Simulation summary

[optB88-vdW//rev-vdW-DF2] reaction Ru(CH2CHCH2)2(cod)* → Ru(cyclo[CCH2CH2CHCHCH2CH2CH])(CH2CHCH2)2* + H* on Ru(0001) precovered with 7.5 CO per nm², 1.59 nm² cell, cod: 1,5-cyclooctadiene (remark: the same calculation in rev-vdW-DF2 missed its lab check on clean surfaces' barriers; the barrier may be too high, as the path starts above the reactants' lowest state; any barrier to entering the layer is left out): TS energy vs. gas-phase reactant = 0.12 eV